La2NiPt4Sb3 (P-4m2) was studied in r²SCAN, where its electronic density of states at the Fermi level N(E$_{F}$) equals 0.49 per eV per atom.
TiTa5Ir2 (P-4m2) was studied in r²SCAN, where its electronic density of states at the Fermi level N(E$_{F}$) equals 0.51 per eV per atom.
ZrPd$_{3}$In$_{2}$ (P$\bar{3}$m1) was studied in r²SCAN, where its electronic density of states at the Fermi level N(E$_{F}$) equals 0.51 per eV per atom.
Within r²SCAN, Ti$_{3}$Co$_{2}$Pd$_{2}$As$_{4}$ (Pm) is found to have an electronic density of states at the Fermi level N(E$_{F}$) of 0.57 per eV per atom.
Sr2Sc2Sb2S (I4/mmm) was studied in r²SCAN+rVV10, where its electronic density of states at the Fermi level N(E$_{F}$) equals 0.72 per eV per atom.
TiCoRuZn (F$\bar{4}$3m) was studied in r²SCAN, where its electronic density of states at the Fermi level N(E$_{F}$) equals 0.90 per eV per atom.
Within r²SCAN, CaLa$_{3}$Pt$_{8}$ (R3m) is found to have an electronic density of states at the Fermi level N(E$_{F}$) of 0.52 per eV per atom.
LaRhPtAs2 (P4/nmm) was studied in r²SCAN, where its electronic density of states at the Fermi level N(E$_{F}$) equals 0.30 per eV per atom.